Computed values

Within vdW-DF-C09, As2SSe2 (R-3m) (+2.4% strain along [11-20], no Poisson relaxation) is found to have an electron effective mass of 0.14 electron masses.

Ag2CrGaO4 (C2/m) was studied in PBEsol, where its electron effective mass equals 0.67 electron masses.

RbMgSb (P4/nmm) was studied in PBEsol, where its electron effective mass equals 0.28 electron masses.

CaSbO3 (R-3) was studied in r2SCAN+D3(BJ), where its electron effective mass equals 0.50 electron masses.

Within PBEsol, C4H7BrINTe2 (Cc) (at 6 gigapascals) is found to have an electron effective mass of 1.34 electron masses.

C8H26Al2N4 (P-1) (-1% biaxial strain in the (001) plane) was studied in rVV10, where its electron effective mass equals 1.12 electron masses.

Measurements on unstrained PbSe (Fm-3m) find an electron mass of 0.3 m_e (average weighted mass). Within r2SCAN+rVV10, PbSe (Cmcm) (with the lattice vectors of PbS) is found to have an electron effective mass of 0.18 electron masses.

C32H30O8S2 (P-1) (at 1 gigapascals) was studied in HSE06+D3(BJ) (remark: doubtful: the result may have an error that comes from the set-up or the analysis), where its electron effective mass equals 3.77 electron masses.

Al2PAs (Pmn21) (-1.2% uniaxial strain parallel to [010]) was studied in PBEsol+D3(BJ), where its electron effective mass equals 0.32 electron masses.

SrAuO2 (C2/m) (-1.5% strain along [010], no Poisson relaxation) was studied in HSE06, where its electron effective mass equals 0.52 electron masses.

HfSiO4 (P-4m2) was studied in PBEsol, where its electron effective mass equals 0.33 electron masses.

Within rev-vdW-DF2, TiSOCl6 (P-1) (biaxially strained by -1% in the (001) plane) is found to have an electron effective mass of 2.57 electron masses.

PbMgZn2Te4 (P3m1) was studied in PBEsol, where its electron effective mass equals 0.65 electron masses.

K2Ti4O9 (C2/m) (+2.4% uniaxial strain along [010], other dimensions held) was studied in r²SCAN (remark: doubtful), where its electron effective mass equals 2.85 electron masses.

Ga4Al3P6As (R3m) was studied in PBEsol, where its electron effective mass equals 0.36 electron masses.

gamma-Mg2GeO4 (at 10 gigapascals) was studied in WC, where its electron effective mass equals 0.33 electron masses.

SO2 (Aea2) (at 2 gigapascals) was studied in HSE06+D3, where its electron effective mass equals 2.02 electron masses.

Na3TaF8 (C2/c) (+2% biaxial strain in (100), no Poisson relaxation) was studied in r²SCAN (remark: doubtful), where its electron effective mass equals 7.40 electron masses.

Within LAK, BaSiN2 (I-42d) is found to have an electron effective mass of 0.80 electron masses.

Measurements on Nb2O5 (α) find an electron mass of 4 m_e (oxygen-deficient, n-type, Seebeck effect). M-Nb2O5 (+1% uniaxial strain parallel to [110]) was studied in r2SCAN+SOC, where its electron effective mass equals 0.55 electron masses.

C26H18N4Ni (Cmc21) (at 3 GPa) was studied in r²SCAN, where its electron effective mass equals 2.09 electron masses.

Experimentally, unstrained KTaO3 (perovskite, Pm-3m) has an electron mass of 0.8 m_e (density-of-states, Seebeck coefficient). cubic perovskite KTaO3 (biaxially strained by -1% in the (110) plane) was studied in HSE06, where its electron effective mass equals 0.40 electron masses.

Mg2SO4 (P2/c) was studied in r²SCAN (remark: doubtful), where its electron effective mass equals 0.57 electron masses.

K3Na2AuO2Te (P-4m2) was studied in r2SCAN+D4, where its electron effective mass equals 1.02 electron masses.

Ba2Lu2S5 (Ima2) was studied in r²SCAN, where its electron effective mass equals 0.45 electron masses.

C8H20AuF6N4P (C2/m) (at 1 gigapascals) was studied in r2SCAN+D3(BJ) (remark: doubtful), where its electron effective mass equals 1.76 electron masses.

C14H6Br2O2 (P-1) (at 8 gigapascals) was studied in r2SCAN+D3(BJ) (remark: doubtful), where its electron effective mass equals 1.49 electron masses.

CdCN2 (R-3m) (biaxially strained by -2.4% in the (0001) plane) was studied in vdW-DF-cx, where its electron effective mass equals 0.71 electron masses.

Within r2SCAN+rVV10, C11H12FIN4O3 (P1) (at 1 gigapascals) is found to have an electron effective mass of 1.69 electron masses.

Within GLLB-SC, C18H12F4 (P-1) (remark: doubtful) is found to have an electron effective mass of 1.15 electron masses.

Within LDA, Ga4AlP5 (R3m) (biaxially strained by +0.8% in the (0001) plane) (remark: doubtful) is found to have an electron effective mass of 0.19 electron masses.

Within non-SCC DFTB+LJ (tight binding), C18H12N4 (P-1) (+3% biaxial strain in (001), no Poisson relaxation) (remark: doubtful) is found to have an electron effective mass of 6.92 electron masses.